Al7BN8 in Cm, mobile electrons; HSE06 + SOC; highest power factor over relaxation time (300 K): 3.0 ×10¹⁰ W/(m K² s); highest power factor over relaxation time (600 K): 8.3 ×10¹⁰ W/(m K² s); highest power factor over relaxation time (900 K): 16 ×10¹⁰ W/(m K² s)
BeGeP2 in I-42d, electrons; HSE06 + SOC; highest power factor over relaxation time (300 K): 8.5 ×10¹⁰ W/(m K² s); highest power factor over relaxation time (600 K): 32 ×10¹⁰ W/(m K² s); highest power factor over relaxation time (900 K): 66 ×10¹⁰ W/(m K² s)
InAsS in P2_1/m, mobile electrons; HSE06 + SOC; highest power factor over relaxation time (with a coefficient of at least 100 microvolt per K, 600 K): 57 ×10¹⁰ W/(m K² s)
Cd2ZnTe3 in Cc, mobile electrons; HSE06 + SOC; highest power factor over relaxation time (300 K): 1.3 ×10¹⁰ W/(m K² s); highest power factor over relaxation time (600 K): 3.5 ×10¹⁰ W/(m K² s); highest power factor over relaxation time (900 K): 6.2 ×10¹⁰ W/(m K² s)